Simulation summary

* Na$_2$La$_2$Th$_5$ (space group P-3m1): r²SCAN+rVV10 density 8.27 g/cm³, decomposition energy (negative if stable) 22 meV atom⁻¹, cohesion energy 4.70 eV/atom, electronic DOS g(E$_F$) 1.06 per eV per atom
* LiGeSi$_2$As$_3$ (space group Pnma): r²SCAN+rVV10 density 3.78 g/cm³, decomposition energy (negative if stable) 25 meV atom⁻¹, cohesion energy 3.72 eV/atom
* MnNi2Ag3 (space group Fd-3m): r2SCAN density 9.45 g/cm³, decomposition energy (negative if stable) 166 meV atom⁻¹, cohesion energy 3.47 eV/atom, electronic DOS g(E$_F$) 0.36 per eV per atom
* perovskite SrVO$_3$: r2SCAN density 5.47 g/cm³, decomposition energy (negative if stable) -15 meV atom⁻¹, cohesion energy 6.04 eV/atom, electronic DOS g(E$_F$) 0.27 per eV per atom